Computed values

With HSE06-D3(BJ)//r2SCAN+rVV10 with a CCSD(T) cluster correction, we obtain for the etch step H(g) → H (on its neighbour Si), with the surface's Si-Si parted (the first reaction of H• near the Si-Si back bond of (*Si)2(*SiH)SiH) on mono-H-terminated Si(100)-(2×1) (one H bonded to each dimer atom) (1.18 nm² cell) (remark: not checked against measurements) a reaction energy (from the separated reactants to the product) of -0.90 eV.
With RPBE//rev-vdW-DF2, we obtain for the elementary step CN* -> C* + N* on the W(110) surface (remark: not checked against measurements) a reaction energy (each species adsorbed separately) of -0.54 eV.
With rev-vdW-DF2, we obtain for the reaction RhCl3* + H* → RhCl2* + HCl* on Rh(111) (remark: this method puts whole depositions too far uphill) a reaction energy (each species adsorbed separately) of 1.20 eV.
Calculations on the reaction Br* + H* → HBr(g) (recombinative desorption) at two bonded surface atoms (Ge-Br and Sn-H) on otherwise H-terminated Ge(110) (1.36 nm² cell) with HSE06-D3(BJ)//r2SCAN+rVV10 (remark: not checked against measurements) yield a reaction energy (to the separated products) of 1.91 eV, a reaction energy (to the adsorbed products, before desorption) of 1.53 eV and a desorption energy of the gaseous product of 0.38 eV.
With optB88-vdW//r2SCAN+rVV10, we obtain for the reaction O-H* + CoCp(CO)2 → O-Co(CO)2* + CpH (CoCp(CO)2 = dicarbonyl(cyclopentadienyl)cobalt) on amorphous Al<sub>2</sub>O<sub>3</sub> film surface with an areal OH density of 7.2/nm² (1.11 nm² cell) (remark: not checked against measurements; one patch of a glass that a learned potential made; the slab has a lower form) a reaction energy (from the separated reactants to the adsorbed products) of -0.43 eV, a reaction energy (from the separated reactants to the separated products) of 0.05 eV and a desorption energy of the gaseous product of 0.47 eV.
Calculations on loss of the cyclo-CH<sub>2</sub>CHCHCHCHCH ligand from Ru(cyclo-CH<sub>2</sub>CHCHCHCHCH)(C<sub>6</sub>H<sub>6</sub>)* to the Ru(0001) surface, leaving Ru(C<sub>6</sub>H<sub>6</sub>)* with RPBE//rev-vdW-DF2 (remark: this method puts whole depositions too far uphill) yield a reaction energy (each species adsorbed separately) of -1.38 eV.
Calculations on the reaction N2H4* + O* → NH2NH* + OH* on Mo(110) precovered with 6.2 O per nm² (1.12 nm² cell) with RPBE//rev-vdW-DF2 (remark: not checked against measurements) yield a reaction energy (each species adsorbed separately) of -0.48 eV.
Calculations on the reaction PH2* → PH* + H* (decomposition of an adsorbed fragment; the group's H moves to a surface C atom that is two bonds from its site) at two neighbouring atoms of a step's edge (C-PH2 and bare C) on bilayer-stepped 4H-SiC(0001), otherwise H-saturated (2.62 nm² cell) with rev-vdW-DF2//r2SCAN+rVV10 (remark: not checked against measurements) yield a reaction energy of -1.06 eV.
Calculations on the reaction O-H* + SiMe3(NMe2) → O-SiMe3* + HNMe2 (SiMe3(NMe2) = (dimethylamino)trimethylsilane) on dried non-crystalline SiO<sub>2</sub> featuring exposed, strained Si sites and free OH groups at an areal density of 1.4 nm⁻² (1.45 nm² cell) with r2SCAN+rVV10 (remark: not checked against measurements; one patch of a glass that a learned potential made; the slab has a lower form) yield a reaction energy (from the separated reactants to the adsorbed products) of -1.52 eV, a reaction energy (from the separated reactants to the separated products) of -1.03 eV and a desorption energy of the gaseous product of 0.49 eV.
Calculations on the reaction CHCHC* → C2H2* + C* on Ni/Si-terminated NiSi(010) (axes b < a < c) with RPBE//rev-vdW-DF2 (remark: not checked against measurements) yield a reaction energy (each species adsorbed separately) of 0.46 eV.
Calculations on loss of one H atom from adsorbed CH<sub>2</sub>CHC to the surface, forming CHCHC* and H*, on Si-terminated TaSi<sub>2</sub>(10-12) with optB88-vdW//rev-vdW-DF2 (remark: not checked against measurements; the surface itself rearranges) yield a reaction energy (each species adsorbed separately) of -0.35 eV.
With r2SCAN+rVV10//rev-vdW-DF2, we obtain for the loss of the acetylacetonate ligand from Al(CH<sub>3</sub>CH(CH<sub>2</sub>)CH<sub>3</sub>)(acac)* to give Al(CH<sub>3</sub>CH(CH<sub>2</sub>)CH<sub>3</sub>)* and acac* on Al/Co-terminated CoAl(110) (acac: acetylacetonate) (remark: this method puts whole depositions too far uphill; the program warned about an electronic state; the slab's lower magnetic state isn't used) a reaction energy (each species adsorbed separately) of 0.42 eV.
Calculations on Mo(NH<sub>3</sub>)(CO)<sub>3</sub>* decomposition to Mo(NH<sub>2</sub>)(CO)<sub>3</sub>* + H* over Mo/N-terminated β-Mo<sub>2</sub>N(001) with r2SCAN+rVV10//rev-vdW-DF2 (remark: this method puts whole depositions too far uphill) yield a reaction energy (each species adsorbed separately) of -0.19 eV.
With rev-vdW-DF2, we obtain for scission of CH<sub>2</sub>NH<sub>2</sub>* into CH<sub>2</sub>NH* and H* on the (011) face of IrSi terminated by Si (axes b < a < c) (remark: not checked against measurements) a reaction energy (each species adsorbed separately) of 0.12 eV.
With RPBE//rev-vdW-DF2, we obtain for the reaction CH2CHC* → CHCHC* + H* on N/Ti-terminated TiN(100) (remark: not checked against measurements) a reaction energy (each species adsorbed separately) of 0.97 eV.
With optB88-vdW//rev-vdW-DF2, we obtain for the reaction Al(CH3CH(CH2)CH3)* + H* → Al* + CH3CH(CH3)CH3* on Al-terminated Al3Ti(110) (remark: this method puts whole depositions too far uphill) a reaction energy (each species adsorbed separately) of -0.07 eV.
Calculations on the reaction [C4H9S]* + Zr(NMe2)4 → NMe2* + [C4H9S]Zr(NMe2)3 (Zr(NMe2)4 = tetrakis(dimethylamido)zirconium) at a full inhibitor layer of butanethiol (bound by BuSH → C4H9S* + ½ H2; 6.1 per nm²), less one molecule per cell, on clean Cu(111) (1.48 nm² cell) with rev-vdW-DF2//r2SCAN+rVV10 (remark: not checked against measurements; a surface atom is drawn up, over an unknown barrier; the separated products may be too high) yield a reaction energy (from the separated reactants to the separated products) of 1.88 eV.
Calculations on the reaction [C5H9O2]* + HfCl4 → Cl* + [C5H9O2]HfCl3 at a full inhibitor layer of pivalic acid (bound by tBuCOOH + NH2* → C5H9O2* + NH3; 3.4 per nm²), less one molecule per cell, on amorphous Si<sub>3</sub>N<sub>4</sub> with 4.3×10¹⁴ cm⁻² NH<sub>2</sub> and 4.3×10¹⁴ cm⁻² NH (1.16 nm² cell) with r2SCAN+rVV10 (remark: not checked against measurements; its edge-sharing tetrahedra may be unusually reactive; one patch of a glass that a learned potential made; the slab has a lower form) yield a reaction energy (from the separated reactants to the adsorbed products) of -0.64 eV and a reaction energy (from the separated reactants to the separated products) of 0.09 eV.
With RPBE//rev-vdW-DF2, we obtain for SiF<sub>2</sub>CH<sub>3</sub>(ads) → CH<sub>3</sub>(ads) + SiF<sub>2</sub>(ads) on C49-TiSi<sub>2</sub>(021) (Si termination, a < c < b) (remark: not checked against measurements) a reaction energy (each species adsorbed separately) of -0.04 eV.
Calculations on the dissociation of adsorbed SiH<sub>3</sub>SiH<sub>2</sub> into adsorbed SiH<sub>3</sub> and adsorbed SiH<sub>2</sub> on the Ru/Si-terminated (110) surface of CsCl-type RuSi with optB88-vdW//rev-vdW-DF2 (remark: not checked against measurements; a bond is so stretched that an adsorbate may be little more than its pieces) yield a reaction energy (each species adsorbed separately) of 0.20 eV.
With r2SCAN+rVV10//rev-vdW-DF2, we obtain for the surface reaction cyclo[C(CH<sub>2</sub>CH<sub>3</sub>)CH<sub>2</sub>CH<sub>2</sub>CH<sub>2</sub>CH<sub>2</sub>](ads) → cyclo[C(CH<sub>2</sub>CH<sub>3</sub>)CH<sub>2</sub>CH<sub>2</sub>CH<sub>2</sub>CH](ads) + H(ads) on Ni(111) (remark: not checked against measurements) a reaction energy (each species adsorbed separately) of -0.75 eV.
Calculations on the reaction SiH3* → SiH2* + H* on Si-terminated PtSi(011) (axes b < a < c) with rev-vdW-DF2 (remark: not checked against measurements) yield a reaction energy (each species adsorbed separately) of -0.28 eV.
Calculations on the reaction H* + H* → H2(g) (recombinative desorption) with one atom from each of two neighbouring top atoms that aren't dimerised (GeH-H and GeH-H) on H-covered Si(001)-2×1, with its top two layers of Ge (2.36 nm² cell) with RPBE//r2SCAN+rVV10 (remark: not checked against measurements) yield a reaction energy (to the separated products) of -0.35 eV, a reaction energy (to the adsorbed products, before desorption) of -0.32 eV and a desorption energy of the gaseous product of -0.03 eV.
Calculations on loss of one H atom from adsorbed CH<sub>3</sub>C(CH<sub>2</sub>)NCHC to the surface, forming CH<sub>3</sub>C(CH)NCHC* and H*, on Si-terminated CoSi<sub>2</sub>(111) with optB88-vdW//rev-vdW-DF2 (remark: not checked against measurements) yield a reaction energy (each species adsorbed separately) of -0.42 eV.
With rev-vdW-DF2, we obtain for the decomposition of MoOI* into MoO* and I* over the Mo/Si-terminated (110) facet of MoSi<sub>2</sub> in its tetragonal phase (remark: this method puts whole depositions too far uphill) a reaction energy (each species adsorbed separately) of 1.16 eV.
Calculations on loss of one H atom from adsorbed SiH<sub>3</sub>F to the surface, forming SiH<sub>2</sub>F* and H*, on Si-terminated Mo<sub>3</sub>Si(110) with optB88-vdW//rev-vdW-DF2 (remark: not checked against measurements) yield a reaction energy (each species adsorbed separately) of 0.35 eV.
With rev-vdW-DF2, we obtain for the reaction AlH2(iPr-amd)* → AlH(iPr-amd)* + H* on Al-terminated θ-CuAl2(001) (iPr-amd: N,N'-diisopropylacetamidinate) (remark: this method puts whole depositions too far uphill) a reaction energy (each species adsorbed separately) of 0.27 eV.
With RPBE//rev-vdW-DF2, we obtain for the reaction CH4* → CH3* + H* on Al/Ni-terminated NiAl(110) precovered with 8.5 CH3 per nm² (0.94 nm² cell) (remark: not checked against measurements) a reaction energy (each species adsorbed separately) of 2.31 eV.
With r2SCAN+rVV10//rev-vdW-DF2, we obtain for loss of one Cl atom from adsorbed SiHCl<sub>2</sub> to the surface, forming SiHCl* and Cl*, on Si-terminated NiSi<sub>2</sub>(111) (remark: not checked against measurements) a reaction energy (each species adsorbed separately) of 0.00 eV.
Calculations on AlI<sub>3</sub>(ads) → AlI<sub>2</sub>(ads) + I(ads) on Al<sub>3</sub>Sc(111) with mixed Al/Sc termination with rev-vdW-DF2 (remark: this method puts whole depositions too far uphill) yield a reaction energy (each species adsorbed separately) of -0.07 eV.
With optB88-vdW//rev-vdW-DF2, we obtain for the dissociation of adsorbed CHCHCC(C)O into adsorbed CCHCC(C)O and H on Ir(211) (remark: not checked against measurements) a reaction energy (each species adsorbed separately) of 0.13 eV.
Calculations on loss of one F atom from adsorbed AlF<sub>3</sub> to the surface, forming AlF<sub>2</sub>* and F*, on Al-terminated Al<sub>3</sub>Ta(110) with RPBE//rev-vdW-DF2 (remark: this method puts whole depositions too far uphill) yield a reaction energy (each species adsorbed separately) of 0.76 eV.